Computed values

Task: estimate the HSE06 result for tetragonal SnPt2Ba5 (#140).
Answer: calculated band gap 0.00 eV

Task: estimate the r2SCAN result for trigonal Cu2DyTbO4 (#164).
Answer: effective mass of electrons 0.78 m_e

Q: What does r2SCAN give for hexagonal NbTaLi2S4 (#187)?
A: The electron effective mass in the ab plane is 0.70 m_e and the electron effective mass along [001] is 0.50 m_e.

Q: What does r2SCAN give for orthorhombic Ga7Cu5Sr (#44)?
A: The average volume per atom is 15.3 A^3/atom.

Q: What does r2SCAN give for AgAm5S8 (I-4)?
A: The formation energy from the elements is -1.78 eV/atom.

Task: estimate the r2SCAN result for catangasite (TaGa3Ca3Si2O14).
Answer: ratio of bulk modulus to shear modulus 2.74, longitudinal wave velocity 6.01 km s⁻¹, shear sound velocity 2.98 km s⁻¹, Debye-averaged speed of sound 3.34 km s⁻¹, θD 431 K and minimal lattice thermal conductivity (k_min) 1.2 W/(m K)

Q: What does r²SCAN+rVV10 give for monoclinic GaPtBa2N (#11)?
A: The unscreened Drude plasma frequency ħω_p is 2.54 eV, the minimum unscreened plasma energy over polarizations is 0.93 eV, the lowest plasmon excitation energy is 10.50 eV, the percentage of solar radiation absorbed by an opaque slab is 59 %, the T_vis of a 10 nm film is 41 % and the spectral width of the hyperbolic regime is 1.15 eV.

Q: What does r²SCAN+rVV10 give for trigonal CsGeSb (#156)?
A: The minimum Ge–Sb interatomic distance is 2.76 Å and the minimum Cs–Ge interatomic distance is 3.57 Å.

Task: estimate the r²SCAN+rVV10 result for monoclinic SiCl4 (#14).
Answer: mean atoms-in-molecules (AIM) charge on Si 3.01 e and mean atoms-in-molecules (AIM) charge on Cl -0.75 e

Task: estimate the r²SCAN+rVV10 result for monoclinic CuCaSbTe3 (#11).
Answer: formation energy from the elements -0.63 eV/atom

Q: What does r²SCAN+rVV10 give for monoclinic MnSb2Se4 (#12)?
A: The hole DOS effective mass is 2.2 m_e, the effective DOS Nv (T = 300 K) is 8.1e+19 cm^-3 and the valence-band separation Ev1 − Ev2 within the VBM spin channel is 0.10 eV.

Task: estimate the r²SCAN+U result for orthorhombic UBa2KO5 (#71).
Answer: 5f orbital population per U atom (occupied states) 2.6, U 5f-band center vs. VBM (occupied states) -1.52 eV, 2p orbital population per O atom (occupied states) 4.9 and O 2p-band center vs. VBM (occupied states) -2.66 eV

Q: What does r2SCAN give for rhombohedral PtRh2CoLa6 (#146)?
A: The ρλ product along the least favorable axis is 28.1 ×10⁻¹⁶ Ω m².

Task: estimate the r2SCAN result for tetragonal Nb3Si2 (#127).
Answer: orbital-resolved DOS at EF for Nb 4d (eV⁻¹ per Nb atom) 0.96 and orbital-resolved DOS at EF for Si 3p (eV⁻¹ per Si atom) 0.12

Task: estimate the HSE06 result for monoclinic C3H16N2O8P2 (#15).
Answer: calculated lowest direct bandgap 7.75 eV and calculated Eg^SOC 7.69 eV

Q: What does r2SCAN give for tetragonal Mn3VTa2 (#123)?
A: The absorption cross section per unit volume of a small sphere in water from 400 to 700 nm is 7.0 μm²/μm³ and the absorption cross section per unit volume of a small sphere in water from 700 to 1350 nm is 2.0 μm²/μm³.